Simulation summary

PBE run on CGeK4S6 in Cm, No. 8, lattice parameters set to Ag4GeCS6 values finished: lowest optical phonon at the zone centre (negative if imaginary) = 32.88 cm⁻¹, mean electronic relative permittivity = 3.807, long-wavelength refractive index (mean over directions) = 1.951
PBEsol run on InO3Sc in P63/mmc, No. 194 finished: lowest optical phonon at the zone centre (negative if imaginary) = 69.32 cm⁻¹
GFN1-xTB (tight binding) run on hexagonal BN, under 1 GPa finished: lowest optical phonon at the zone centre (negative if imaginary) = 29.23 cm⁻¹
PET-OMat-S (machine-learned potential) run on Mn2NCl in P3m1 finished: lowest optical phonon at the zone centre (negative if imaginary) = 73.77 cm⁻¹
PET-OMAD-S+D3(BJ) (machine-learned potential) run on C4GeSi5 in I-4, No. 82, biaxial ε∥ = +0.5%, (001) plane finished: lowest optical phonon at the zone centre (negative if imaginary) = 221.0 cm⁻¹
LDA run on 2H-S2Sn finished: lowest optical phonon at the zone centre (negative if imaginary) = 209.4 cm⁻¹
MACE-MPA-0 (machine-learned potential) run on cubic CsF3Pb in Pm-3m, No. 221, biaxial ε∥ = -1%, (001) plane finished: lowest optical phonon at the zone centre (negative if imaginary) = -43.91 cm⁻¹
PBEsol run on gamma-AlH3, +2% [100] uniaxial strain, lateral dimensions fixed finished: lowest optical phonon at the zone centre (negative if imaginary) = 111.3 cm⁻¹, mean electronic relative permittivity = 4.247